| crystal | space group | system | functional | change in the relaxation volume on pairing [Å³] | largest displacement of a host atom [Å] | Bader charge of Cl [e] | shortest Cl-Cu distance [Å] | displacement of Cl off the lattice site [Å] | Bader charge of F [e] |
|---|---|---|---|---|---|---|---|---|---|
| Cu | Fm-3m | Cl-F pair (Cl on Cu's site and F on Cu's site), 108-site supercell, 4.86 Å apart, on lattice sites 4.37 Å apart, sharing no host neighbours | DFT-r2SCAN | 0.3 | 0.10 | -0.61 | 2.50 | 0.18 | -0.75 |